GFN1-xTB (tight binding) gives tetragonal Pd8Zr (I4/mmm) a lowest q = 0 optical phonon frequency ν_opt (minus sign if imaginary) of 98.23 1/cm.

RPA@r²SCAN gives LaGaO3 (Pm-3m) a ΔE_f of -2.91 eV/atom.

rSCAN predicts that tetragonal Ir2SrP2 (I4/mmm) (-1.5% [110] uniaxial strain) has an electronic DOS in a window of about ±0.2 eV centered on the Fermi energy of 0.380 states/eV per atom.

LDA gives rhombohedral RuPt (R-3m) a θ_D from elastic constants of 422.7 K.